DFT results

C₈H₆N₂O₅W (P1̄) was studied in r2SCAN+rVV10, where its average Bader charge of W equals 1.65 e, its average Bader charge of C equals 0.73 e, its average Bader charge of O equals -1.21 e, its average Bader charge of N equals -1.27 e and its average Bader charge of H equals 0.19 e.
BaGaTeO₆ (P3̄1c) was studied in r2SCAN, where its average Bader charge of Ba equals 1.71 e, its average Bader charge of Ga equals 2.01 e, its average Bader charge of Te equals 3.43 e and its average Bader charge of O equals -1.19 e.
Zr₅MnZn₄ (P4/mmm) was studied in r2SCAN, where its average Bader charge of Zr equals 1.09 e, its average Bader charge of Mn equals -1.00 e and its average Bader charge of Zn equals -1.11 e.
Within r2SCAN, ZrV₂Mo (Immm) is found to have an average Bader charge of Zr of 0.97 e, an average Bader charge of V of 0.16 e and an average Bader charge of Mo of -1.29 e.
BaMg₆Zn₃ (P2₁/m) was studied in r2SCAN, where its average Bader charge of Ba equals 1.11 e, its average Bader charge of Mg equals 1.11 e and its average Bader charge of Zn equals -2.59 e.
Rh₄In₃Sn (I4/mmm) was studied in r2SCAN, where its average Bader charge of Rh equals -0.70 e, its average Bader charge of In equals 0.70 e and its average Bader charge of Sn equals 0.69 e.
Within r2SCAN, Li2PdF6 (P42/mnm) is found to have an average Bader charge of Li of 0.92 e, an average Bader charge of Pd of 1.91 e and an average Bader charge of F of -0.63 e.
Li₂AuSn (F4̄3m) was studied in r2SCAN, where its average Bader charge of Li equals 0.86 e, its average Bader charge of Au equals -1.47 e and its average Bader charge of Sn equals -0.25 e.
Within r2SCAN, CaCu₂GaSi (Imm2) is found to have an average Bader charge of Ca of 1.39 e, an average Bader charge of Cu of -0.40 e, an average Bader charge of Ga of -0.01 e and an average Bader charge of Si of -0.58 e.
Within r2SCAN, SrMgPt (P4/nmm) is found to have an average Bader charge of Sr of 1.30 e, an average Bader charge of Mg of 1.47 e and an average Bader charge of Pt of -2.78 e.
Within r2SCAN, Pd₆ZnSb₂ (P6̄2m) is found to have an average Bader charge of Pd of -0.26 e, an average Bader charge of Zn of 0.43 e and an average Bader charge of Sb of 0.56 e.
Within r2SCAN, Li₂TaVS₄ (P6̄m2) is found to have an average Bader charge of Li of 0.89 e, an average Bader charge of Ta of 1.60 e, an average Bader charge of V of 1.45 e and an average Bader charge of S of -1.21 e.
Within r2SCAN, Ta₂WRu (Fm3̄m) is found to have an average Bader charge of Ta of 1.03 e, an average Bader charge of W of -0.83 e and an average Bader charge of Ru of -1.23 e.
Within r2SCAN, Zr₄MnFe₃ (P4/mmm) is found to have an average Bader charge of Zr of 1.15 e, an average Bader charge of Mn of -0.85 e and an average Bader charge of Fe of -1.25 e.
CaPt₄Sb₂ (P4₂/mnm) was studied in r2SCAN, where its average Bader charge of Ca equals 1.45 e, its average Bader charge of Pt equals -0.61 e and its average Bader charge of Sb equals 0.49 e.
Ag2CuTe2S6 (C2/m) was studied in r2SCAN, where its average Bader charge of Ag equals 0.52 e, its average Bader charge of Cu equals 0.69 e, its average Bader charge of Te equals 1.21 e and its average Bader charge of S equals -0.69 e.
Within r2SCAN, BaAg5Al7 (Imm2) is found to have an average Bader charge of Ba of 1.09 e, an average Bader charge of Ag of -0.89 e and an average Bader charge of Al of 0.48 e.
Within r2SCAN, MnRuAs₂ (Pmn2₁) is found to have an average Bader charge of Mn of 0.87 e, an average Bader charge of Ru of -0.05 e and an average Bader charge of As of -0.41 e.
Within r2SCAN, V2MnRh3 (Cmmm) is found to have an average Bader charge of V of 1.12 e, an average Bader charge of Mn of 0.64 e and an average Bader charge of Rh of -0.96 e.
Zr₂Fe₃Si₄ (Cmce) was studied in r2SCAN, where its average Bader charge of Zr equals 1.53 e, its average Bader charge of Fe equals -0.36 e and its average Bader charge of Si equals -0.50 e.
Within r2SCAN, Zr₂Ni₃AuAl₂ (P3m1) is found to have an average Bader charge of Zr of 1.68 e, an average Bader charge of Ni of -1.50 e, an average Bader charge of Au of -2.01 e and an average Bader charge of Al of 1.58 e.
Within r2SCAN, Co₁₃Zn₃ (Amm2) is found to have an average Bader charge of Co of -0.02 e and an average Bader charge of Zn of 0.09 e.
SmAuIn (P6̄2m) was studied in r2SCAN, where its average Bader charge of Sm equals 1.57 e, its average Bader charge of Au equals -1.56 e and its average Bader charge of In equals -0.02 e.
CeP₂O₇ (P2₁2₁2₁) was studied in r2SCAN, where its average Bader charge of Ce equals 2.61 e, its average Bader charge of P equals 3.90 e and its average Bader charge of O equals -1.49 e.